Simulation summary

Si(111) with every atop Si site capped by one H atom, ordered monolayer of the alkene C12H7F17 (Si-H* + R-CH=CH2 → Si-CH2CH2R*, R = 1H,1H,2H,2H-perfluorodecyl) / r²SCAN+rVV10 on rev-vdW-DF2 geometries (remark: not checked against measurements; a small difference, which magnifies errors) / grafting energy per additional molecule between grafting densities of 2.23 and 2.61 nm⁻² (negative = favourable) -1.9 eV / grafting energy per additional molecule between grafting densities of 2.61 and 3.13 nm⁻² (negative = favourable) -2.7 eV
substitutional hydrogen on an oxygen site, H_O, in amorphous indium gallium zinc oxide (In:Ga:Zn = 3:2:1), mean over sites / hybrid DFT (HSE06) (remark: a learned potential made the glass; not checked against measurements; the RPA puts such levels lower in energy; leaves out sites that trap nothing, so probably too deep for the whole film; some of its traps are shallow in r2SCAN, and may ionise in a larger cell) / (+1/−1) level's depth below the conduction band minimum -0.75 eV / E_CBM − ε(+1/-1), with any energy-lowering hop made in each charge state -0.82 eV
RuCp2 adsorbed on W(110), with half a layer of O in threefold hollows (2×1), coverage 0.88 per nm², intact / r²SCAN+rVV10 / net atoms-in-molecules (Bader) charge on the adsorbate 0.08 e / adsorption-induced work function change -0.68 eV
Ce-substituted perovskite SrTiO3 (1 Ce on Ti sites per 8 formula units), stress-free, space group R3 / r²SCAN+rVV10 (remark: not checked against measurements) / maximum displacement of oxygen atoms from their ideal sites 0.46 Å
gas-phase reaction Al(EtCp) → Al + EtCp / PBE0-D3(BJ) (remark: not checked against measurements) / enthalpy of reaction at 298 K 380.1 kJ/mol / ΔrS at 298 K, 1 bar 146 J/(mol K)
w-Al0.67Sc0.33N:Ga with Ga at 50% of cation sites, stress-free, one quasi-random Ga24Sc16Al8N48 cell / hybrid DFT (HSE06) / longitudinal bulk acoustic wave velocity along the c axis, open circuit 7.53 km/s
a-In–Ga–Zn–O with cation ratio In:Ga:Zn = 1:3:6, O atom (bonded to 1 Ga and 2 Zn; 3.61 Å from the defect) at interstitial H (charge +1; as a hydroxyl; nearest metals Zn at 2.4 Å, Zn at 2.5 Å, Zn at 2.5 Å, Zn at 2.6 Å and Ga at 2.8 Å) / LAK on r²SCAN geometries (remark: such values missed their lab check; a learned potential made the glass) / C_Q(¹⁷O) -4.25 MHz
non-crystalline In-Ga oxide of metal composition In:Ga = 1:1, Ga atom (bonded to 5 O at 1.88 to 2.09 Å) (the lower in coupling of 2 such), defect-free, quenched sample 1 / LAK on r²SCAN geometries (remark: such values missed their lab check; a learned potential made the glass) / NQCC C_Q for Ga-71 -19.3 MHz
Ni in place of one Pd atom in the top plane of the Pd(111) surface / rev-vdW-DF2 (remark: this method missed its lab check on pure metals; magnetic, but relaxed without spin) / formation energy of substitutional Ni with respect to elemental solid Pd and ferromagnetic bulk Ni 0.34 eV
gas-phase formation of SiH2ClCH3 and Al(CH3)2Cl from SiH2Cl2 and Al(CH3)3 via ligand exchange / transition-state theory with Eckart tunneling on r²SCAN-D4//ωB97X-D3(BJ) (remark: not checked against measurements) / log₁₀ of the rate coefficient in cm³ molecule⁻¹ s⁻¹ at 100 °C in the high-pressure limit -23.1 / log₁₀ of the rate coefficient in cm³ molecule⁻¹ s⁻¹ at 200 °C in the high-pressure limit -21.4 / log₁₀ of the rate coefficient in cm³ molecule⁻¹ s⁻¹ at 300 °C in the high-pressure limit -20.2 / log₁₀ of the rate coefficient in cm³ molecule⁻¹ s⁻¹ at 400 °C in the high-pressure limit -19.3
thermal-mode ALD Mo on Mo(321) (precursor: MoCl4, co-reactant: Al(CH3)3), doses: 10 Pa for 2 s then 100 Pa for 10 s, with 5 s purges / a mean-field microkinetic model on rev-vdW-DF2 (worse than guessing on published processes) (remark: this model missed its lab check; every site acts as a step edge in the model; saturation is unsure, as dense layers rebuild the surface; no growth of Mo, with solid C favoured; that may be false, as this functional puts deposition too far uphill) / net GPC (Mo, 100 °C) 0.00 atoms/nm² / net GPC (Mo, 200 °C) 0.00 atoms/nm² / net GPC (Mo, 300 °C) 0.00 atoms/nm² / net GPC (Mo, 400 °C) 0.00 atoms/nm²
carbon-depositing step CNH2* → NH2* + C* on the (111) face of copper / RPBE//rev-vdW-DF2 (remark: not checked against measurements) / reaction energy relative to isolated adsorbed species, without coadsorbate interactions 1.78 eV